DFT results

Q: What does r2SCAN on HSE06 geometries give for a F–La defect pair (F(O)–La(Zr)) in hafnium zirconium oxide (HfZrO4) [Pc] (polar orthorhombic phase, Hf and Zr in alternate (001) planes, charge +1, spin 1/2, on the O site with 2 Hf and 1 Zr at a mean 2.11 Å, about C1 symmetry, nucleus: O with 2 Zr at 2.03 to 2.18 Å and 1 Hf at 2.14 Å, 4.55 Å from the atom with the most spin) (remark: a lower, rearranged state exists)?
A: The oxygen-17 quadrupole coupling constant (QCC) is 1.15 MHz and the integrated spin magnetization in the atom's Voronoi volume is 0.024 electrons.